Computed values

* gas-phase reaction Zr(N(CH3)2)4 + cyclo[OSiH2OSiH2] → Zr(OSiH2OSiH2N(CH3)2)(N(CH3)2)3, second reactant: a molecular model of a siloxane ring of two Si; surface modeled: silica: transition-state theory with Eckart tunneling on PW6B95-D3(BJ)//ωB97X-D3(BJ) (remark: not checked against measurements; in ωB97M-V at 300 °C it's limited by collisions, so only an upper bound; overstated, as the saddle lies below the reactants) log₁₀ of the rate coefficient in cm³ molecule⁻¹ s⁻¹ at 100 °C in the high-pressure limit -9.6, log₁₀ of the rate coefficient in cm³ molecule⁻¹ s⁻¹ at 200 °C in the high-pressure limit -9.5, log₁₀ of the rate coefficient in cm³ molecule⁻¹ s⁻¹ at 300 °C in the high-pressure limit -9.5, log₁₀ of the rate coefficient in cm³ molecule⁻¹ s⁻¹ at 400 °C in the high-pressure limit -9.4
* hydrogen interstitial (H_i) in a-In-Ga-Zn-O with In:Ga:Zn = 1:3:2, E_F = E_CBM, μ = ½E(H2): DD-PBE0 (remark: a learned potential made the glass; not checked against measurements) sample-to-sample standard deviation of the lowest-energy-site formation energy, charge state +1 0.17 eV, standard deviation across samples of the formation energy at the most stable site in charge state -1 (hydride only for charge -1) 0.14 eV
* reaction Ta(CH3O)5(g) + 4 SiH3Cl(g) → TaSi2(s) + 2 SiCl2(g) + 5 CO(g) + 27/2 H2(g): r2SCAN+rVV10//rev-vdW-DF2 (remark: this method missed its lab check, putting depositions too far uphill) reaction energy from total electronic energies 14.47 eV, ΔG at 200 °C with each gas at 1 bar 3.02 eV, ΔG at 300 °C with each gas at 1 bar 1.09 eV, ΔG at 400 °C with each gas at 1 bar -0.86 eV
* a-SiO2 functionalized with OH at 4.1 groups/nm², F atom (bonded to B; one of 2 alike) of intact adsorbed BF3, adsorbate coverage of 0.69 per nm²: r2SCAN ΔSCF on r2SCAN+rVV10 geometries (remark: not checked against measurements; one small patch, and a learned potential made the glass; the surface is metastable, as it has a lower form; at best metastable, as a reacted form is lower) F 1s binding energy shift relative to F bonded to B in gas-phase BF3 -2.55 eV, F 1s CLS in the initial-state approximation, relative to F bonded to B in isolated BF3 molecules -1.50 eV, final-state term of ΔBE(F 1s) vs. gas-phase BF3 (reference F bonded to B) -1.05 eV